Computed values

Compound	Space group	Functional	Result
Mg30CoSnO32	P4/mmm	r²SCAN+U	electron density of states mass 13 m_e; effective density of conduction states at 300 K 1.2e+21 per cm³; distance to the next conduction band of its spin 0.84 eV; hole mass 4.4 m_e; hole density of states mass 6.2 m_e; effective density of valence states at 300 K 3.8e+20 per cm³
CoSeO4·5H2O	P-1	r²SCAN+U+rVV10	electron density of states mass 0.48 m_e; effective density of conduction states at 300 K 8.3e+18 per cm³; distance to the next conduction band of its spin 0.34 eV; distance to the conduction bottom of the other spin 0.07 eV; hole mass 23 m_e; hole density of states mass 8.2 m_e
LiTlZnSe2	C2/m	r²SCAN	electron density of states mass 0.55 m_e; effective density of conduction states at 300 K 1e+19 per cm³; distance to the next conduction band 0.26 eV; hole mass 0.70 m_e; hole density of states mass 1.0 m_e; effective density of valence states at 300 K 2.5e+19 per cm³
CsTlNpSe3	P21/m	r²SCAN+rVV10	electron density of states mass 12 m_e; effective density of conduction states at 300 K 1.1e+21 per cm³; distance to the next conduction band of its spin 0.00 eV; hole mass 2.5 m_e; hole density of states mass 1.7 m_e; effective density of valence states at 300 K 5.6e+19 per cm³
C13H8ClNO3	P-1	r²SCAN+rVV10	electron density of states mass 10 m_e; effective density of conduction states at 300 K 8e+20 per cm³; distance to the next conduction band 0.01 eV; hole mass 11 m_e; hole density of states mass 12 m_e; effective density of valence states at 300 K 9.9e+20 per cm³
Rb2Ac2HfS6	C2/m	r²SCAN+rVV10	electron density of states mass 0.85 m_e; effective density of conduction states at 300 K 2e+19 per cm³; distance to the next conduction band 0.26 eV; hole mass 3.9 m_e; hole density of states mass 6.9 m_e; effective density of valence states at 300 K 4.5e+20 per cm³
Bi4Ti3O12	Aea2	r²SCAN	electron density of states mass 2.7 m_e; effective density of conduction states at 300 K 1.1e+20 per cm³; distance to the next conduction band 0.00 eV; hole mass 5.2 m_e; hole density of states mass 11 m_e; effective density of valence states at 300 K 9.5e+20 per cm³
K6HBr5	C2/m	r²SCAN+rVV10	electron density of states mass 1.0 m_e; effective density of conduction states at 300 K 2.7e+19 per cm³; distance to the next conduction band 0.90 eV; hole mass 32 m_e; hole density of states mass 21 m_e; effective density of valence states at 300 K 2.4e+21 per cm³